Calculations on monoclinic CoTaRe₂O₅ (space group Pm, no. 6) (gap: HSE06, wavelength: 365, period: 100, width: 30, height: 150) with Meep, on r²SCAN+U yield a 365 nm extinction ratio as a wire-grid polarizer of 20.5 dB and a wire-grid transmission for the passed polarisation at 365 nm of 66 %. Calculations on Mn2TiSi (space group Fm-3m) with r²SCAN yield an E_form of -0.41 eV atom⁻¹. Calculations on tetragonal Ru₆Ag₇Ge₂Si₃ (space group P4/mmm, no. 123) with r²SCAN yield a shear modulus of 59 GPa and a Young's modulus of 157 GPa. Calculations on monoclinic Gd₂CuTiO₆ (space group P2₁/c, no. 14) with r²SCAN+U yield an E_form of -3.09 eV atom⁻¹. In the lab, MgTe (phase not stated) shows a cohesive energy of 571 kJ/mol (heats of formation). In the lab, MgTe (wurtzite, P63mc) shows a density of 3.85 g/cm³. With r²SCAN, we obtain for MgTe (space group F-43m) a density of 3.73 g cm⁻³, an energy relative to competing phases of -525 meV/atom and an atomization energy per atom of 3.05 eV atom⁻¹. With r²SCAN+rVV10, we obtain for TaVO5 (space group P4/n) a net magnetization of 0.00 μB/atom. Calculations on triclinic Ge₃SiS₈ (space group P1, no. 1) with optB86b-vdW yield a V/N of 24.2 Å^3/atom. Calculations on cubic Sc₈O₇N (space group Fm3̄m, no. 225) with linear response in r²SCAN yield a λ_e-ph of 0.55. With r²SCAN with independent particles and HSE06's gap, where absorption reaches 1 per μm, we obtain for ZnGa4Se5 (space group P3m1) an E(α = 1 μm⁻¹) of 1.67 eV. Calculations on trigonal IrSiSe₃ (space group P3̄1m, no. 162) (temperature: 300, mass of: Ir, mass: 114.8) with Boltzmann equation in r²SCAN+rVV10, with Ir's mass set to 114.8 yield a relative coherence contribution to the lattice thermal conductivity at room temperature (BTE, r2SCAN, one element's mass changed) of 0.46 %, a four-phonon contribution to the total scattering rate of heat-carrying phonons at room temperature with one element's mass modified (BTE, r2SCAN) of 2.9 %, a phonon MFP at 50% κ_L accumulation at room temperature from the r2SCAN BTE with the atomic mass of one element modified of 139.6 nm, a BTE-calculated LTC along the a axis at room temperature using r2SCAN with one element assigned a different mass of 32.81 W/m-K, a b-axis lattice thermal conductivity at room temperature (BTE, r2SCAN) with the atomic mass of one element changed of 32.81 W/m-K and a lattice thermal conductivity along the c axis at room temperature (BTE, r2SCAN, one element's mass modified) of 1.67 W/m-K. With r²SCAN+rVV10, we obtain for the (10-1) surface of Cs4Te3S3 (space group P21) an ionization energy of 3.95 eV. Calculations on the (011̄2) surface of trigonal Sn₃AsTe₂ (space group P3̄m1, no. 164) with r²SCAN+rVV10 yield an E_vac − E_F of 4.54 eV. With r²SCAN, we obtain for the (021) surface of monoclinic Ag₂Cd₂GaAsSe₆ (space group Cm, no. 8) (remark: perhaps lowered by a distortion) a surface energy γ of 0.30 J m-2. Calculations on trigonal CdTiSnSe₄Br₂ (space group P3m1, no. 156) with r²SCAN+rVV10 yield a density of 5.42 g cm⁻³, an energy relative to competing phases of 39 meV/atom and an atomization energy per atom of 3.50 eV atom⁻¹. With r²SCAN, we obtain for monoclinic Ti₄Be₅Si₃ (space group Pm, no. 6) (spin-orbit: if heavy) an electrical resistivity due to phonon scattering at room temperature in the direction of highest conductivity (r²SCAN plus any spin-orbit coupling correction) of 17.55 μΩ-cm, a maximum-to-minimum directional resistivity ratio from r2SCAN with any spin-orbit coupling correction of 3.74, a r2SCAN Ziman electron-phonon resistivity at 77 K, SOC-corrected where applicable of 2.35 μΩ-cm, a phonon-limited temperature coefficient of resistivity α (300 K) of 0.443 % per K, an electron transport relaxation time τ_tr at room temperature (Drude model, r2SCAN, incl. any SOC correction) of 14.1 fs and a r2SCAN plasma energy including any spin-orbit correction of 3.24 eV. Calculations on monoclinic Ga₅Al₁₀Sb₈As₇ (space group C2, no. 5) with r²SCAN+rVV10 yield a density of 4.54 g cm⁻³, an energy relative to competing phases of 40 meV/atom and an atomization energy per atom of 3.57 eV atom⁻¹.